{"formula": "K2In2I5Br", "sg": "P1", "xc": "LDA", "remark": "doubtful", "conduction-band effective mass [m_e]": 0.45}
{"formula": "CoAu3Al6", "sg": "P3m1", "case": "(11-20) surface, 4.2 Å film", "xc": "PBEsol", "D(E) averaged from about 0.2 eV below to about 0.2 eV above EF [states/eV per atom]": 0.522}
{"formula": "Ca-Zn-Sn compound CaZnSn", "sg": "P6_3mc, No. 186", "case": "(10-10) facet, 12.0 Å thin film", "xc": "r2SCAN", "average nearest-neighbor distance ⟨dNN⟩ [angstrom]": 2.839, "film thickness (nucleus to nucleus) [angstrom]": 10.97, "shortest interatomic contact [angstrom]": 2.664}
{"formula": "silver mercury fluoride AgHgF6", "sg": "P-1, No. 2", "xc": "r2SCAN", "D(E) averaged from about 0.4 eV below to about 0.4 eV above EF [states/eV per atom]": 0.242}
{"formula": "Hf3ZrO8", "sg": "Pm", "case": "N substituting for O (site 2 of 8), 1 in 16", "xc": "r2SCAN", "substitutional energy [eV]": 5.15}
{"formula": "V-Mo-Ru compound V3Mo2Ru", "sg": "Cmmm, No. 65", "case": "(010) facet, 19.2 Å thin film", "xc": "r2SCAN+D3(BJ)-ATM", "work function Φ [eV]": 4.57}
{"formula": "InS", "case": "sheet", "xc": "TM", "CBM depth below vacuum [eV]": 4.46}
{"formula": "LaYPd2In4", "sg": "Amm2", "case": "(010) surface, 4.6 Å film", "xc": "PBEsol", "specific surface energy [J m⁻²]": 1.11}
{"formula": "cadmium tin sulfide CdSn5S6", "sg": "C2/m, No. 12", "xc": "BEEF-vdW", "remark": "doubtful: it includes the strain energy of another functional's geometry", "ΔHf [eV/atom]": -0.49}
{"formula": "Ni5Si2", "sg": "Cccm", "xc": "PBEsol", "min. optical phonon freq. at Γ (imag. as negative) [cm-1]": 57.28}
{"formula": "cesium magnesium cadmium arsenide CsMg3CdAs3", "sg": "Pmm2, No. 25", "xc": "PBEsol+D3", "calculated widest band gap in the vicinity of the Fermi level [eV]": 1.117, "calculated E_gap (HOMO-LUMO) [eV]": 1.117}
{"formula": "potassium barium tantalum oxide K2BaTa3O9", "sg": "P-3m1, No. 164", "case": "neutral barium interstitial, 30-atom supercell, referenced to the pure elements", "xc": "rVV10", "remark": "doubtful: it includes the strain energy of another functional's geometry", "defect formation enthalpy ΔHf [eV]": 5.48}